Calculated properties

formula, case, method, remark, potential energy with respect to the substrate at rest and the projectile at infinite separation [eV]
restructured a-Si3N4 with NH2 and NH, "one impact of a neutral 35 eV Ar atom, perpendicular impact, aimed 1.12 Å laterally from a N atom 4.2 Å beneath the top and 0.41 Å from a Si atom 5.2 Å beneath the top, 0 K slab, at the instant of greatest force on the projectile", PBEsol on r2SCAN geometries, "not checked against measurements; one trajectory, not a mean; a learned potential made the glass", 13.59